Within DFT-LDA, orthorhombic ordered Sc0.5In0.25Ga0.25N in No. 65 is found to have a theoretical band gap of 0.47 eV.
hexagonal K3Sr3P2Sb in No. 189 was studied in evGW0@r²SCAN, where its theoretical band gap equals 1.32 eV.
hexagonal RbBaBi in No. 194 (same cell size and shape as RbBaSb) was studied in GAM (remark: doubtful: the k-points may have missed a band edge, or a crossing of bands), where its theoretical band gap equals 0.47 eV.
When unstrained LiTaO3 (R3c) is measured, the band gap is 4.7 eV. ferroelectric lithium tantalate (uniaxial strain ε = +1.5% along [0001]) was studied in HSE, where its theoretical band gap equals 4.86 eV.
When Al (phase not stated) is measured, the band gap is 0 eV (a metal, no gap). Al in Pm-3n was studied in mBEEF, where its theoretical band gap equals 0.00 eV.
rhombohedral Mg2Sn3S3Se2 in No. 166 (same cell size and shape as Mg2Pb3S3Se2) was studied in M08-HX, where its theoretical band gap equals 2.28 eV.
Within HSE, Cs2K2Mg4SbAs3 in I4mm (+0.75% biaxial strain in the (001) plane) is found to have a theoretical band gap of 1.59 eV.
Within HSE, La2CoNiO6 in R-3 (+1.2% shear strain between [11-20] and [1-100]) is found to have a theoretical band gap of 1.12 eV.
orthorhombic Sc3In2AlN6 in No. 38 was studied in DD-r²SCANH+SOC, where its theoretical band gap equals 2.05 eV.
Within TPSS, orthorhombic TiTa2W3 in No. 38 is found to have a theoretical band gap of 0.00 eV.
HfSnPtSeS5 in P1 was studied in r²SCAN, where its theoretical band gap equals 1.53 eV.
In experiments on unstrained CdS (phase not stated), the band gap is 2.4 eV (direct, bulk). rock salt cadmium sulfide in No. 225 (uniaxial [111] strain of +1%, laterally clamped) was studied in GLLB-SC, where its theoretical band gap equals 0.91 eV.
In experiments on WTe2 (1T', 6-layer polytype), the band gap is 0.06 eV (quantum spin Hall monolayer on bilayer graphene/6H-SiC, ARPES). Within TASK, rhombohedral tungsten ditelluride in No. 160 ((0001) in-plane biaxial strain of -1.5%) is found to have a theoretical band gap of 1.27 eV.
orthorhombic CuPS in No. 31 was studied in r²SCAN-L, where its theoretical band gap equals 0.00 eV.
Within revM06, tetragonal cesium lead bromide in No. 140 is found to have a theoretical band gap of 4.10 eV.
Within CAM-B3LYP, monoclinic ordered Cu2HgSi0.5Ge0.5S4 in No. 6 (uniaxial strain ε = +0.5% along [100]) is found to have a theoretical band gap of 4.28 eV.
Within HSEsol, C6N4 in P21/c (at 1.5 GPa) is found to have a theoretical band gap of 2.80 eV.
Within HSE, SrBa3S4 in Cmmm is found to have a theoretical band gap of 3.04 eV.
monoclinic ordered PtSi0.75Ge0.25 in No. 6 (uniaxial [001] strain of -3%, laterally clamped) was studied in r²SCAN+rVV10, where its theoretical band gap equals 0.00 eV.
Within r²SCAN+D4, orthorhombic potassium cyanide in No. 62 is found to have a theoretical band gap of 6.12 eV.
hexagonal molybdenum dinitride in No. 194 (under an applied pressure of 10 GPa) was studied in r²SCAN, where its theoretical band gap equals 1.23 eV.
AlZr2Ti in P4/mmm was studied in PBEsol+SOC, where its theoretical band gap equals 0.00 eV.
tetragonal ordered Hg0.5Zn0.5Se in No. 122 was studied in r²SCAN50, where its theoretical band gap equals 3.39 eV.
Within HSE, tetragonal Mg2TiSn in No. 123 is found to have a theoretical band gap of 0.00 eV.